Compound & Case & Functional & Remark & log10 of the reverse rate coefficient in s⁻¹ per surface site at 300 °C, for unit coverages of the reacting species & log10 of the reaction probability per gas-surface collision at 300 °C \\
\hline
the reaction SiH2Cl2* → SiH2Cl* + Cl* on Si-terminated CoSi2(111) precovered with 5.4 Co per nm² & 1.12 nm² cell & harmonic transition-state theory on rev-vdW-DF2 & this method missed its lab check on clean surfaces' barriers; the barrier may be far too high, as the path may not begin at the reactant's lowest pose; the program warned about an electronic state & -6.5 & -0.1 \\